Q: What does optB86b-vdW give for a (100)-oriented surface of Ir2 La1 Sc1 Ti1 (I4̄m2, tetragonal) (film 8.5 angstroms in thickness)?
A: The DOS near EF (about ±0.2 eV) is 1.004 states/eV per atom.

Q: What does r²SCAN give for a (010)-oriented surface of As1 Hf1 (Cmcm, orthorhombic) (film 9.7 angstroms in thickness)?
A: The DOS near EF (about ±0.2 eV) is 0.564 states/eV per atom.

Task: estimate the r²SCAN result for a (110)-oriented surface of Au3 Y4 Zn1 (P4/mmm, tetragonal) (film 5.0 angstroms in thickness).
Answer: DOS near EF (about ±0.2 eV) 0.969 states/eV per atom

Task: estimate the GGA-PBEsol result for a (101)-oriented surface of ordered Hf₀.₈Zr₀.₂Fe (P4/mmm, tetragonal) (film 9.1 angstroms in thickness).
Answer: DOS near EF (about ±0.2 eV) 0.739 states/eV per atom

Task: estimate the HSE result for a (100)-oriented surface of Hf2 N4 Nb1 Ti1 (I4̄m2, tetragonal) (film 11.0 angstroms in thickness).
Answer: DOS near EF (about ±0.2 eV) 0.321 states/eV per atom

Task: estimate the GGA-PBEsol result for a (101̄0)-oriented surface of Al1 As2 In2 P1 (P3̄m1, trigonal) (film 10.0 angstroms in thickness).
Answer: DOS near EF (about ±0.2 eV) 0.325 states/eV per atom

Q: What does r²SCAN give for a (001)-oriented surface of Si1 W1 (P4/nmm, tetragonal) (film 11.2 angstroms in thickness)?
A: The DOS near EF (about ±0.2 eV) is 0.801 states/eV per atom.

Q: What does SCAN+rVV10 give for SrHfP2 (R3m)?
A: The DOS near EF (about ±0.2 eV) is 0.124 states/eV per atom.

Q: What does r²SCAN give for a (100)-oriented film of Si1 Ta1 Ti1 (thickness: approx. 11 Å, indexing: ordered cell, substitution: Zr for outermost Ti)?
A: The DOS near EF (about ±0.2 eV) is 0.755 states/eV per atom.

Q: What does r²SCAN give for a (100)-oriented surface of Fe1 P1 Pd1 (P4/nmm, tetragonal) (film 9.0 angstroms in thickness)?
A: The DOS near EF (about ±0.2 eV) is 0.543 states/eV per atom, the spin polarization near the Fermi level is -43.86 % and the maximum spin magnetic moment on a single atom is 2.454 Bohr magnetons.

Task: estimate the r2SCAN+SOC result for the (11-20) surface of Nb4B2SnS (P-6m2) (6.6 Å film).
Answer: DOS near EF (about ±0.2 eV) 0.593 states/eV per atom

Q: What does HSE give for the (110) surface of Ru2GeSi (Fm-3m) (4.2 Å film) (remark: doubtful)?
A: The DOS near EF (about ±0.2 eV) is 0.454 states/eV per atom.

Task: estimate the AM05 result for the (0001) surface of VPt3 (P63/mmc) (8.9 Å film).
Answer: DOS near EF (about ±0.2 eV) 0.816 states/eV per atom, spin polarization near the Fermi level 42.32 % and maximum spin magnetic moment on a single atom 1.366 Bohr magnetons

Task: estimate the HSE result for a (112̄0)-oriented surface of Hf1 N1 Ti1 (P3m1, trigonal) (film 9.3 angstroms in thickness).
Answer: DOS near EF (about ±0.2 eV) 0.439 states/eV per atom

Task: estimate the AM05 result for a (100)-oriented surface of Ag2 Ca1 Mg5 (Immm, orthorhombic) (film 9.0 angstroms in thickness).
Answer: DOS near EF (about ±0.2 eV) 0.589 states/eV per atom

Q: What does mBEEF give for a (001)-oriented surface of Bi2 C1 Sc2 Ti2 (I4/mmm, tetragonal) (film 22.3 angstroms in thickness)?
A: The DOS near EF (about ±0.2 eV) is 0.705 states/eV per atom.

Task: estimate the rev-vdW-DF2 result for a (101̄0)-oriented film of As1 Hf1 Rh1 (thickness: approx. 11 Å, indexing: ordered cell, substitution: Zr for outermost Hf).
Answer: DOS near EF (about ±0.2 eV) 0.579 states/eV per atom

Task: estimate the HSE03 result for a (110)-oriented surface of wolfram (W) (Pm3̄n, cubic) (film 8.0 angstroms in thickness).
Answer: DOS near EF (about ±0.2 eV) 0.876 states/eV per atom

Task: estimate the DFT-LDA result for Au2 Sb1 (P6₃/mmc, hexagonal).
Answer: DOS near EF (about ±0.2 eV) 0.328 states/eV per atom

Q: What does LDA+SOC give for Ni2 Sc1 Zr1 (Fm3̄m, cubic)?
A: The DOS near EF (about ±0.2 eV) is 0.906 states/eV per atom and the average vF is 3.697 10⁵ m/s.

Q: What does GGA-PBEsol give for a (101)-oriented film of Bi2 La1 Pd1 (≈8-Å-thick layer, indices in the ordered crystal's lattice basis)?
A: The DOS near EF (about ±0.2 eV) is 0.704 states/eV per atom.

Task: estimate the DFT-LDA result for a (110)-oriented surface of N1 Zr4 (Cmce, orthorhombic) (film 5.6 angstroms in thickness).
Answer: DOS near EF (about ±0.2 eV) 1.085 states/eV per atom

Task: estimate the DFT-LDA result for a (010)-oriented surface of Mg2 Sc1 Sn3 (Cmmm, orthorhombic) (film 7.1 angstroms in thickness).
Answer: DOS near EF (about ±0.2 eV) 0.456 states/eV per atom

Q: What does HSE12s give for a (112̄0)-oriented surface of Cu1 Mg6 Pd2 (P3̄m1, trigonal) (film 6.9 angstroms in thickness)?
A: The DOS near EF (about ±0.2 eV) is 0.450 states/eV per atom.

Task: estimate the HISS result for the (101) surface of FeCo3Ga2 (P4/mmm) (10.8 Å film).
Answer: DOS near EF (about ±0.2 eV) 0.272 states/eV per atom, spin polarization near the Fermi level -5.79 % and maximum spin magnetic moment on a single atom 3.454 Bohr magnetons

Q: What does GGA-PBEsol give for a (110)-oriented surface of ordered Ta₀.₅Nb₁.₅TiC₃ (C2/m, monoclinic) (film 8.9 angstroms in thickness)?
A: The DOS near EF (about ±0.2 eV) is 0.316 states/eV per atom.

Task: estimate the HSE result for Ba1 Pt1 Ti1 (P4/nmm, tetragonal).
Answer: DOS near EF (about ±0.2 eV) 0.990 states/eV per atom

Q: What does MGGAC give for a (101)-oriented surface of Ca1 Ni4 Si2 (I4/mcm, tetragonal) (film 7.6 angstroms in thickness)?
A: The DOS near EF (about ±0.2 eV) is 0.556 states/eV per atom.

Q: What does r²SCAN give for a (010)-oriented film of Al2 Mg2 Zn3 (≈10-Å-thick layer, indices in the ordered crystal's lattice basis)?
A: The DOS near EF (about ±0.2 eV) is 0.413 states/eV per atom.

Q: What does HSE give for a (010)-oriented surface of Ni3 Pd1 (C2/m, monoclinic) (film 3.9 angstroms in thickness) (remark: doubtful: the cells may be in different spin or electronic states, so their differences needn't come from the stated change)?
A: The DOS near EF (about ±0.2 eV) is 0.260 states/eV per atom, the spin polarization near the Fermi level is -3.32 % and the maximum spin magnetic moment on a single atom is 1.352 Bohr magnetons.

Q: What does GGA-PBEsol give for the (11-20) surface of Hf2TiVN4 (R-3m) (4.6 Å film)?
A: The DOS near EF (about ±0.2 eV) is 0.619 states/eV per atom.

Q: What does GGA-PBEsol give for a (100)-oriented film of Cu3 Pd1 (thickness ≈ 7 Å, Li substituted for the outermost Cu)?
A: The DOS near EF (about ±0.2 eV) is 0.400 states/eV per atom.